| Formula | Case | Functional | Remark | O K-edge NEXAFS peak position (5th of 5) [eV] |
|---|---|---|---|---|
| amorphous InGaZnO4 (a-InGaZnO4) | O atom (neighbours Zn at 2.02 Å (which has 4 O), In at 2.13 Å (5 O), In at 2.14 Å (6 O), In at 2.27 Å (6 O)), defect-free, quenched sample 2, 1 eV broadening, energy scale calibrated to ZnO's measured peak | LAK with a full core hole on r2SCAN geometries | such values missed their lab check; a learned potential made the glass | 545.9 |
| a-InGaZnO (In:Ga:Zn = 2:1:2) | O atom (neighbours Ga at 1.92 Å (which has 5 O), Zn at 2.00 Å (4 O), In at 2.04 Å (5 O)), defect-free, quenched sample 2, 1 eV broadening, energy scale calibrated to ZnO's measured peak | r2SCAN with a full core hole | such values missed their lab check; a learned potential made the glass | 546.6 |